Simulation summary

Hg2STe (P3m1)
functional: MACE-MPA-0 (machine-learned potential)
cell volume per atom: 32.2 A^3/atom

WMo3SeSTe6 (Pm)
functional: PET-MAD-S 1.6 (machine-learned potential)
remark: doubtful: it includes the strain energy of another functional's geometry
enthalpy of mixing ΔH_mix from the Pm end members WMo3Se2Te6 and WMo3S2Te6: -0.541 meV per atom

Bi3SbTe6 (Pm), two-dimensional crystal, 2 layers
functional: HSE06@PBE
remark: doubtful
electron affinity (EA): 4.19 eV

wolframite-type ScTaO4
functional: GGA-PBEsol
E_f: -3.26 eV per atom

LiBeAs (P4/nmm), (001)-oriented surface, 12.1 Å film
functional: LDA
electron affinity (EA): 2.31 eV

theta-Al2O3, (001)-oriented surface, 10.9 Å film
functional: rSCAN
VBM depth below vacuum: 6.98 eV

Sb2SSeI2 (Pmn2_1), neutral S antisite on the Sb site (S(Sb)) (3-fold site), 24-atom cell, from the pure elements
functional: PBE+D3(BJ)
E_f: 1.87 eV

NiRu (P4/mmm)
functional: r²SCAN
remark: doubtful: it includes the strain energy of another functional's geometry
ΔH_mix from the Fm-3m end members Ni and Ru: 126.4 meV per atom

In3NPAs (Cm), (010)-oriented surface, 4.0 Å film
functional: GGA-PBE
surface energy σ: 0.42 J/m²

SnSiGe2 (P-4m2)
functional: PET-OMAD-S (machine-learned potential)
bulk modulus B: 60 GPa

BaSrSi4 (C2221), (110) surface, 13.3 Å film
functional: GGA-PBE
surface energy σ: 0.79 J/m²

Hf2S (Cmcm), S-site Br (Br(S)), under -0.75% of biaxial strain in the (11-20) plane, 1 in 8
functional: GGA-PBE
density of states within about 0.4 eV of the Fermi energy: 0.475 states/eV per atom